Simulation summary

compound & symmetry & case & measured & method & remark & result \\
\hline
InGa$_{4}$As$_{5}$ & I$\bar{4}$m2 & - & - & r²SCAN & - & hole mass (harmonic mean over directions) 0.096 m_e \\
NaLiP$_{2}$Se$_{4}$ & Cm & - & - & PBEsol+D3 & doubtful: the gap is so narrow that the bands may be inverted & hole mass (harmonic mean over directions) 0.114 m_e \\
Mg2CdIn2SiO8 & Cm & -1.6% biaxial strain in the (001) plane & - & r²SCAN & doubtful & hole mass (harmonic mean over directions) 2.311 m_e \\
Ti$_{2}$Sn$_{3}$O$_{10}$ & P4$_{2}$/mnm & - & - & r²SCAN & - & hole mass (harmonic mean over directions) 1.574 m_e; energy relative to the Cmm2 order -5.140 meV/atom \\
LaSiGeTaO$_{8}$ & I$\bar{4}$m2 & - & - & PBEsol & doubtful & hole mass (harmonic mean over directions) 0.986 m_e \\
titanium dioxide (TiO$_{2}$) & Fd$\bar{3}$m & ε$_{biax}$ = +2.4% in the (001) plane, all other strains zero & unstrained TiO2 (anatase, I41/amd): hole mass 0.8 m_e (298 K) & GFN1-xTB (tight binding) & doubtful & hole mass (harmonic mean over directions) 2.403 m_e \\
Na$_{3}$SbSeS$_{3}$ & R3m & ε$_{biax}$ = -2.25% in the (0001) plane, all other strains zero & - & LDA & - & hole mass (harmonic mean over directions) 0.825 m_e \\
Ge$_{4}$S$_{2}$SeTe & Cm & uniaxial [001] strain of -1.5% & - & RPBE & doubtful: it relaxed to a cell whose proportions differ from the given one's by over 8% & hole mass (harmonic mean over directions) 0.590 m_e; energy relative to the unstrained cell 1.126 meV/atom; uniaxial stress, positive in tension -0.658 GPa \\